Compound  Space group  Case  Method  Remark  Result
single gas-phase pair of neutral Fe and Re atoms  -  lowest state found, referenced to the free atoms  scalar-relativistic CCSD(T)  not checked against measurements  interatomic potential at 0.3 Å 10660.6 eV; interatomic potential at 0.35 Å 7059.9 eV
wurtzite AlN  P63mc  V on Al's site, neutral, 2 unpaired electrons, averaged over directions  HSE06 (partly with r2SCAN force constants) + T-matrix and Boltzmann transport  the same calculation in r2SCAN missed its lab check; leaves out scattering by the defect's spin or reorientation  number density of defects degrading the 300 K lattice thermal conductivity by 10% 8.3e+18 cm^-3; number density of defects degrading the 300 K lattice thermal conductivity by 50% 1.5e+20 cm^-3